## ordered GeSe0.25S0.75, free-standing 2D crystal
DFT (LDA) results
mean nearest-neighbour (NN) spacing: 2.399 Å
vertical distance between the top and bottom atoms: 2.531 Å
unit-cell edge length a: 7.547 Å
lattice constant b: 7.919 Å
average distance d_avg from Se to the 5 nearest atoms: 2.698 Å
average distance d_avg from S to the 5 nearest atoms: 2.667 Å

## Ti2CSn MAX phase(11-20), 7.9 Å thick layer
DFT-PBE results
mean nearest-neighbour (NN) spacing: 2.271 Å
height difference between the highest and lowest nuclei in the film: 6.723 Å
separation of the closest pair of atoms: 2.021 Å

## Ag1 Mg1(110) (Pm-3m), 4.6 Å thick layer
DFT (LDA) results
mean nearest-neighbour (NN) spacing: 2.773 Å
height difference between the highest and lowest nuclei in the film: 2.646 Å
separation of the closest pair of atoms: 2.773 Å

## body-centered cubic Mo(110), 17.9 Å thick layer
DFT-PBE results
mean nearest-neighbour (NN) spacing: 2.695 Å
height difference between the highest and lowest nuclei in the film: 15.47 Å
separation of the closest pair of atoms: 2.652 Å

## As4 Ga3 In2 Sb1(11-20) (R3m), 4.2 Å thick layer
DFT (r2SCAN) results
mean nearest-neighbour (NN) spacing: 2.465 Å
height difference between the highest and lowest nuclei in the film: 2.939 Å
separation of the closest pair of atoms: 2.391 Å

## Nb1 O8 Ti2 W1(001) (Immm), 3.4 Å thick layer
DFT (r2SCAN) results
mean nearest-neighbour (NN) spacing: 1.924 Å
height difference between the highest and lowest nuclei in the film: 2.533 Å
separation of the closest pair of atoms: 1.903 Å

## shcherbinaite (V2O5), free-standing 2D crystal, 1 ML
PBE+D3(BJ) results
mean nearest-neighbour (NN) spacing: 1.695 Å
vertical distance between the top and bottom atoms: 4.385 Å
unit-cell edge length a: 3.566 Å
lattice constant b: 11.30 Å

## Ge2 Hf1 Ni1(100) (Pmn2_1), 5.8 Å thick layer
DFT-PBEsol results
mean nearest-neighbour (NN) spacing: 2.507 Å
height difference between the highest and lowest nuclei in the film: 4.420 Å
separation of the closest pair of atoms: 2.334 Å

## As1 Cd1(010) (Pbca), 7.8 Å thick layer
DFT-PBEsol results
mean nearest-neighbour (NN) spacing: 2.551 Å
height difference between the highest and lowest nuclei in the film: 5.488 Å
separation of the closest pair of atoms: 2.477 Å

## HgCd (R-3m), (11-20) surface, 7.1 Å film
DFT-PBE results
mean nearest-neighbour (NN) spacing: 3.030 Å
height difference between the highest and lowest nuclei in the film: 5.960 Å
separation of the closest pair of atoms: 2.975 Å

## ordered Hf0.5Zr0.5O2(110) (I4_1/a), 7.1 Å thick layer
DFT-PBEsol results
mean nearest-neighbour (NN) spacing: 2.008 Å
height difference between the highest and lowest nuclei in the film: 5.662 Å
separation of the closest pair of atoms: 1.990 Å

## eta-AuSn4(001) (Ccce), 13.3 Å thick layer
DFT-PBE results
mean nearest-neighbour (NN) spacing: 2.836 Å
height difference between the highest and lowest nuclei in the film: 12.25 Å
separation of the closest pair of atoms: 2.755 Å

## rock-salt HfN(001), 15.9 Å thick layer
DFT-PBE results
mean nearest-neighbour (NN) spacing: 2.224 Å
height difference between the highest and lowest nuclei in the film: 13.72 Å
separation of the closest pair of atoms: 2.134 Å

## α-SnO, free-standing 2D crystal, 2-layer
PBE+D3(BJ) results
mean nearest-neighbour (NN) spacing: 2.243 Å
vertical distance between the top and bottom atoms: 7.161 Å
avg. interlayer spacing: 4.811 Å

## Ni1 S1(001) (Fm-3m), 14.0 Å thick layer
DFT-PBEsol results
mean nearest-neighbour (NN) spacing: 2.201 Å
height difference between the highest and lowest nuclei in the film: 12.77 Å
separation of the closest pair of atoms: 2.147 Å

## PdTa2S3Se3 (Cm), sheet, 1 layer
PBE+D3(BJ) results
mean nearest-neighbour (NN) spacing: 2.447 Å
vertical distance between the top and bottom atoms: 3.559 Å
unit-cell edge length a: 3.302 Å
lattice constant b: 18.53 Å

## F2 O2 W1 (Cmcm), free-standing 2D crystal, 2-layer
rev-vdW-DF2 results
mean nearest-neighbour (NN) spacing: 1.822 Å
vertical distance between the top and bottom atoms: 8.085 Å
avg. interlayer spacing: 4.396 Å

## orthorhombic WP(100), 11.4 Å thick layer
DFT-PBEsol results
mean nearest-neighbour (NN) spacing: 2.443 Å
height difference between the highest and lowest nuclei in the film: 10.25 Å
separation of the closest pair of atoms: 2.410 Å

## Ge4 S2 Se1 Te1 (Pm), free-standing 2D crystal, 1 ML
rev-vdW-DF2 results
mean nearest-neighbour (NN) spacing: 2.517 Å
vertical distance between the top and bottom atoms: 8.474 Å
unit-cell edge length a: 3.929 Å
lattice constant b: 4.236 Å

## cubic BAs(110) (F-43m), 11.9 Å thick layer
DFT-PBE results
mean nearest-neighbour (NN) spacing: 2.057 Å
height difference between the highest and lowest nuclei in the film: 10.57 Å
separation of the closest pair of atoms: 2.013 Å

## Ru1 Si1 Ti1(001) (Pnma), 14.5 Å thick layer
DFT-PBE results
mean nearest-neighbour (NN) spacing: 2.467 Å
height difference between the highest and lowest nuclei in the film: 13.06 Å
separation of the closest pair of atoms: 2.335 Å

## As2 I3 P3 Sb2, free-standing 2D crystal
DFT-PBE results
mean nearest-neighbour (NN) spacing: 2.634 Å
vertical distance between the top and bottom atoms: 6.245 Å
unit-cell edge length a: 4.000 Å
lattice constant b: 9.306 Å
average distance d_avg from As to the 3 nearest atoms: 2.516 Å
average distance d_avg from Sb to the 3 nearest atoms: 2.727 Å

## scheelite-type ZrSiO4(001), 5.2 Å thick layer
DFT-PBEsol results
mean nearest-neighbour (NN) spacing: 1.738 Å
height difference between the highest and lowest nuclei in the film: 4.278 Å
separation of the closest pair of atoms: 1.669 Å

## ordered Ga0.5Al0.5As(110) (Pmn2_1), 3.6 Å thick layer
DFT-PBEsol results
mean nearest-neighbour (NN) spacing: 2.432 Å
height difference between the highest and lowest nuclei in the film: 3.200 Å
separation of the closest pair of atoms: 2.422 Å